{"compound": "O at the coincidence interface of Al(111) with Ti-terminated TiN(111)", "system": "one solute atom per 0.90 nm², matched at 13:12 surface cells, rotated by 16.1°, TiN strained by -1.7% and -1.7%", "method": "DFT (r2SCAN)", "remark": "not checked against measurements; an idealized interface, with no sites tried inside the TiN; the fracture surfaces are metastable; the conductor would break within itself first", "E_seg^FS, interstitial solute from bulk Al to the TiN fracture surface (negative = bound) [eV]": -1.96}